Within DFT-r2SCAN, Ga<sub>3</sub>La(0 1 0) surface in C2/m (10.6 Å thin film) is found to have an average nearest-neighbor distance of 2.678 Å, a distance between the top and bottom atomic planes of the slab of 8.779 Å and a minimum nearest-neighbour distance of 2.448 Å. SrBaPBr(11-20) surface in R3m (6.8 Å thin film) was studied in DFT-PBEsol, where its surface energy equals 0.7 J/m2. Within PBE0+SOC, a neutral In-on-Ga antisite (next to 1 Ga and 3 Se) in In3Ga5Te4Se4 in Pm (32-atom cell) is found to have a calculated largest E<sub>g</sub> near the Fermi energy of 1.753 eV and a calculated HOMO-LUMO gap of 1.753 eV. Co<sub>4</sub>Nb<sub>2</sub>V<sub>3</sub>Hf<sub>3</sub> in I4/mmm was studied in DFT-r2SCAN (remark: doubtful: it relaxed to a cell whose proportions differ from the given one's by over 8%), where its mean atomic volume equals 15 Å^3/atom. Within r²SCAN+D3(BJ)-ATM, the point defect S<sub>O</sub> (site 1 of 4) in monoclinic aluminium niobate (1 of 32 replaced) is found to have a calculated largest E<sub>g</sub> near the Fermi energy of 3.161 eV and a calculated HOMO-LUMO gap of 3.161 eV. Within PET-OMAD-S (machine-learned potential), the point defect Ta<sub>Ti</sub>[0] (8-fold site) in Ru<sub>4</sub>TaTi<sub>3</sub> in P4/mmm (32 atoms per supercell, pure elements as reference) is found to have an E<sub>f</sub> of 0.8 eV. The (110) surface of Pd8Cu in I4/mmm (17.3 Å film) was studied in OFR2, where its density of states within about 0.2 eV of the Fermi energy equals 1.646 states/eV per atom. Within HSE03, ZnPd<sub>6</sub>Si in I4/mmm is found to have a calculated band gap of 0.0 eV. The point defect Ge<sub>Al</sub> in AlGaLa in P6<sub>3</sub>/mmc (1 of 8 replaced) was studied in DFT-r2SCAN, where its density of states within about 0.4 eV of the Fermi energy equals 0.491 states/eV per atom. BaN<sub>3</sub>Cl(0 1 0) surface in P2<sub>1</sub>/m (6.7 Å thin film) was studied in PBEsol+D3, where its VBM depth below vacuum equals 5.5 eV. TaTi<sub>2</sub> in P6/mmm was studied in PET-MAD-S 1.6 (machine-learned potential), where its mean atomic volume equals 17 Å^3/atom. Within PET-MAD-S 1.6 (machine-learned potential), V<sub>2</sub>Ti<sub>4</sub>C<sub>3</sub>N<sub>3</sub> in P3m1 is found to have a Hill-averaged shear modulus G<sub>H</sub> of 167.0 GPa, an aggregate Young's modulus Y (VRH) of 409.1 GPa, an elastic stiffness constant C<sub>11</sub> of 457.4 GPa, an elastic stiffness constant C<sub>12</sub> of 132.1 GPa, an elastic stiffness constant C<sub>13</sub> of 152.7 GPa and an elastic stiffness constant C<sub>33</sub> of 440.3 GPa. ordered Cd<sub>0.5</sub>Zn<sub>0.5</sub>O in Pna2<sub>1</sub> was studied in MACE-MPA-0 (machine-learned potential), where its mean atomic volume equals 14 Å^3/atom. AlRu<sub>4</sub>Hf<sub>3</sub> in R-3m was studied in DFT-HSE06, where its density of states within about 0.4 eV of the Fermi energy equals 0.313 states/eV per atom. ordered InP<sub>0.6</sub>As<sub>0.4</sub>(1 0 0) surface in C2 (18.8 Å thin film) was studied in DFT-PBEsol, where its EA equals 3.7 eV. Ga substituting for Ru in Ru2B3 in P63/mmc (6.25% Ga) was studied in DFT-r2SCAN, where its density of states within about 0.4 eV of the Fermi energy equals 0.232 states/eV per atom. Cu substituting for Ni in Ti2Ni2Al in P4/mbm (1 in 12) was studied in DFT-PBEsol, where its density of states within about 0.4 eV of the Fermi energy equals 0.690 states/eV per atom. Mg2Cd2ZnS3Se2 in Cm was studied in sX-LDA, where its calculated band gap equals 2.2 eV. Within DFT-r2SCAN, the point defect In<sub>i</sub>[0] in ordered In<sub>0.5</sub>Ga<sub>0.5</sub>P<sub>0.25</sub>As<sub>0.75</sub> in Fmm2 (periodic cell with 32 atoms) is found to have a maximum atomic displacement in the host lattice of 0.240 Å. Within vdW-DF-cx, the point defect Hg<sub>Al</sub> (next to 2 P and 2 Sb) in Al<sub>3</sub>P<sub>2</sub>Sb in I-4m2 (1 of 15 replaced) (remark: doubtful: it includes the strain energy of another functional's geometry) is found to have a substitution energy E<sub>sub</sub> of 1.2 eV. Within DFT-r2SCAN, the point defect Pb<sub>Sn</sub> in SnPd<sub>7</sub> in Fm-3m (1 of 4 replaced) is found to have a density of states within about 0.4 eV of the Fermi energy of 1.086 states/eV per atom. GaSbSe<sub>2</sub>Te in P3m1 was studied in rev-vdW-DF2, where its mean atomic volume equals 26 Å^3/atom. A neutral Ta vacancy in a sheet of TaPdNiTe3 (36-atom cell) was studied in DFT-PBEsol, where its thickness excluding van der Waals radii equals 4.123 Å, its mean radial displacement of the defect's first coordination shell (positive outward) equals -0.048 Å and its maximum atomic displacement in the host lattice equals 0.614 Å. Al<sub>2</sub>Ga<sub>4</sub>N<sub>3</sub>P<sub>3</sub> in R3 was studied in DFT-HSE06 (remark: doubtful: it includes the strain energy of another functional's geometry), where its ΔE<sub>f</sub> equals -0.5 eV per atom.